1. monoclinic Al$_{3}$VO$_{6}$ [C2/c]: r²SCAN+U magnetization M 0.00 μB per atom
2. triclinic Al$_{4}$O$_{3}$(AsO$_{4}$)$_{2}$ [P$\bar{1}$]: G₀W₀@r²SCAN (with r²SCAN's spin-orbit coupling added) calculated lowest direct G₀W₀ quasiparticle gap including SOC 6.30 eV, calculated minimum direct gap minus fundamental gap from G0W0 with spin-orbit coupling 0.05 eV
3. monoclinic Ca$_{2}$Ir$_{2}$Sn [C2/c]: DFT (r2SCAN) shear modulus μ 39 GPa, Young modulus 101 GPa
4. monoclinic CsGaPo$_{2}$ [C2/c]: DFT (r2SCAN) formation enthalpy -0.71 eV per atom
5. PdThSe2 [P21/c]: DFT (r2SCAN) density 9.11 g/cm³, signed distance to the hull of all other phases (positive above) 31 meV per atom, atomization energy per atom 5.29 eV per atom
6. hexagonal TbCoP(0001) surface [P6$_{3}$/mmc], spin-unpolarized: DFT (r2SCAN) E$_{surf}$ 1.81 J m-2
7. orthorhombic HfSb [Cmcm]: DFT (r2SCAN) (remark: the magnetic order is undecided) maximum local magnetic moment 0.43 μB, μ$_{0M}$ 0.00 T, absolute value of the spin polarization at E$_{F}$ 0.00 %, energy of the lowest non-ferromagnetic order relative to the ferromagnetic state -1 meV per magnetic atom
8. K2AuAs [Cmcm]: hybrid DFT (HSE06) calculated band gap E$_{g}$ 1.53 eV
9. orthorhombic Hf$_{3}$Au$_{4}$Sn$_{4}$ [Pmn2$_{1}$]: DFT (r2SCAN) density 12.07 g/cm³, atomization energy per atom 4.50 eV per atom, electronic density of states at the Fermi level N(E$_{F}$) 0.16 per eV per atom
10. tetragonal Mg$_{4}$Ag$_{11}$Be [P4mm]: DFT (r2SCAN) formation enthalpy -0.08 eV per atom
11. rhombohedral Mg$_{3}$Al$_{2}$O$_{6}$ [R$\bar{3}$m]: DFT (r2SCAN) magnetization M 0.00 μB per atom
12. monoclinic Ta$_{3}$SbO$_{9}$ [P2$_{1}$/m]: hybrid DFT (HSE06) atomic volume 13.9 Å³ per atom
13. monoclinic Pt$_{2}$GaAl [P2$_{1}$]: r²SCAN+rVV10 magnetization M 0.00 μB per atom
14. hexagonal CdZr$_{4}$N$_{3}$(0001) surface [P6$_{3}$/mmc]: DFT (r2SCAN) E$_{surf}$ 1.49 J m-2
15. TiPt6Sb [R-3m]: DFT (r2SCAN) atomic volume 15.9 Å³ per atom
16. orthorhombic Li$_{2}$C$_{2}$ [Immm]: hybrid DFT (HSE06) calculated band gap E$_{g}$ 4.68 eV
17. α-Fe$_{2}$O$_{3}$: a learned potential, on slabs that it relaxed and DFT didn't Wulff-averaged surface energy from slabs optimized by a machine learning interatomic potential without DFT relaxation 1.64 J m-2, Wulff area fraction of the main facet family from slabs relaxed with a machine-learning potential but not with DFT 34 %, flatness of the Wulff polyhedron based on surface slabs relaxed only with a machine-learned force field 1, elongation of the equilibrium crystal shape from slabs relaxed with a machine-learned potential rather than DFT 1, Wulff shape sphericity (MLIP-relaxed slabs, no DFT relaxation) 0.96
18. orthorhombic VO(101) surface [Pmmn]: DFT (r2SCAN) E$_{surf}$ 1.40 J m-2
19. Na2TiMoO6 [C2]: DFT (r2SCAN) density 3.76 g/cm³, signed distance to the hull of all other phases (positive above) 103 meV per atom, atomization energy per atom 5.41 eV per atom
20. orthorhombic Cu$_{2}$SiTe$_{2}$Se(110) surface [Cmc2$_{1}$]: r²SCAN+rVV10 E$_{surf}$ 0.43 J m-2
21. trigonal Pt$_{3}$Au [P$\bar{3}$m1]: DFT (r2SCAN) (remark: the magnetic order is undecided) maximum local magnetic moment 0.35 μB, μ$_{0M}$ 0.16 T, absolute value of the spin polarization at E$_{F}$ 17 %, energy of the lowest non-ferromagnetic order relative to the ferromagnetic state 0.0 meV per magnetic atom
22. triclinic Cu$_{16}$Al$_{16}$GeTe$_{15}$S$_{16}$ [P1]: B3LYP calculated band gap E$_{g}$ 1.56 eV
23. orthorhombic Zr$_{4}$Ge$_{3}$Si$_{5}$ [Amm2]: DFT (r2SCAN) magnetization M 0.00 μB per atom
24. orthorhombic Re$_{3}$MnIr$_{4}$ [Pmm2]: DFT (r2SCAN) maximum local magnetic moment 3.05 μB, μ$_{0M}$ 0.00 T, absolute value of the spin polarization at E$_{F}$ 0.00 %, energy of the lowest non-ferromagnetic order relative to the ferromagnetic state -40 meV per magnetic atom